DFT results

Be4Se3O in P-43m, -2% uniaxial deformation along [110] / PBEsol / calculated band gap 1.30 eV